## polar orthorhombic (Pca21) Hf0.5Zr0.5O2 with Sr on 3.12% of the cation sites and compensating vacancies on 1.56% of the O sites, clamped to the polar phase's (001) plane at -1% biaxial strain, in its own lowest orientation, one quasi-random Zr16Hf15SrO63 cell
GGA-PBEsol results
remark: not checked against measurements
ΔE vs. polar Pca21 film: 0.0 meV per formula unit

## antipolar orthorhombic (Pbca) ZrO2 with La on 6.25% of the cation sites and Ta on 6.25% of the cation sites, clamped to the polar phase's (001) plane at +2% biaxial strain, in its own lowest orientation, one quasi-random Zr28La2Ta2O64 cell
DFT-LDA results
remark: not checked against measurements
ΔE vs. polar Pca21 film: -17.9 meV per formula unit

## P42/nmc-phase Hf0.5Zr0.5O2 whose cation sites are 6.25% Ba and whose O sites are 3.12% vacant, the vacancies compensating the dopant, clamped to the polar phase's (111) plane at 0% biaxial strain, in its own lowest orientation, one quasi-random Hf15Zr15Ba2O62 cell
HSE06 on r²SCAN+rVV10 geometries results
remark: the same calculation in r2SCAN+rVV10 missed its lab check; the tetragonal cell is distorted, and is tetragonal only on average
ΔE vs. polar Pca21 film: -4.4 meV per formula unit

## polar orthorhombic (Pca21) HfO2 with Sc on 6.25% of the cation sites and compensating vacancies on 1.56% of the O sites, clamped to the polar phase's (111) plane at -3% biaxial strain, in its own lowest orientation, one quasi-random Hf30Sc2O63 cell
r²SCAN+rVV10 results
remark: not checked against measurements
ΔE vs. polar Pca21 film: -1.6 meV per formula unit

## polar orthorhombic (Pca21) ZrO2 with Nd on 6.25% of the cation sites and compensating vacancies on 1.56% of the O sites, clamped to the polar phase's (001) plane at -2% biaxial strain, in its own lowest orientation, one quasi-random Zr30Nd2O63 cell
r²SCAN+rVV10 results
remark: not checked against measurements
ΔE vs. polar Pca21 film: -23.0 meV per formula unit

## tetragonal (P42/nmc) ZrO2 with Lu on 6.25% of the cation sites and compensating vacancies on 1.56% of the O sites, clamped to the polar phase's (001) plane at 0% biaxial strain, in its own lowest orientation, one quasi-random Zr30Lu2O63 cell
DFT-LDA results
remark: the same calculation in r2SCAN+rVV10 missed its lab check
ΔE vs. polar Pca21 film: 0.7 meV per formula unit

## non-polar orthorhombic (Pbcn) Hf0.5Zr0.5O2, clamped to the polar phase's (101) plane at +3% biaxial strain, in its own lowest orientation, one quasi-random Hf16Zr16O64 cell
HSE06 on r²SCAN+rVV10 geometries results
remark: not checked against measurements
ΔE vs. polar Pca21 film: -34.0 meV per formula unit

## cerium-doped ZrO2 in the polar Pca2_1 phase, Ce on 12.5% of cation sites, clamped to the polar phase's (001) plane at +2% biaxial strain, in its own lowest orientation, one quasi-random Zr28Ce4O64 cell
GGA-PBEsol results
remark: not checked against measurements
ΔE vs. polar Pca21 film: -11.1 meV per formula unit

## antipolar Pbca phase of Hf0.5Zr0.5O2 with Sc substituted on 12.5% of the cation sites and 3.12% of the O sites vacant for charge compensation, clamped to the polar phase's (001) plane at +2% biaxial strain, in its own lowest orientation, one quasi-random Hf14Zr14Sc4O62 cell
HSE06 on r²SCAN+rVV10 geometries results
remark: not checked against measurements
ΔE vs. polar Pca21 film: -9.1 meV per formula unit

## P21/c monoclinic phase of HfO2 with Y dopants at 6.25% of cation sites and charge-neutralizing O vacancies at 1.56% of sites, clamped to the polar phase's (001) plane at -2% biaxial strain, in its own lowest orientation, one quasi-random Hf30Y2O63 cell
r²SCAN results
remark: not checked against measurements
ΔE vs. polar Pca21 film: -37.5 meV per formula unit

## polar orthorhombic (Pca21) ZrO2 with Ba on 6.25% of the cation sites and compensating vacancies on 3.12% of the O sites, clamped to the polar phase's (001) plane at -2% biaxial strain, in its own lowest orientation, one quasi-random Zr30Ba2O62 cell
HSE06 on r²SCAN+rVV10 geometries results
remark: not checked against measurements
ΔE vs. polar Pca21 film: -20.9 meV per formula unit

## antipolar Pbca phase of ZrO2 with Y substituted on 12.5% of the cation sites and 3.12% of the O sites vacant for charge compensation, clamped to the polar phase's (111) plane at +2% biaxial strain, in its own lowest orientation, one quasi-random Zr28Y4O62 cell
GGA-PBEsol results
remark: not checked against measurements; the polar phase is strongly distorted; a more distorted form of the stress-free polar phase is lower
ΔE vs. polar Pca21 film: -22.5 meV per formula unit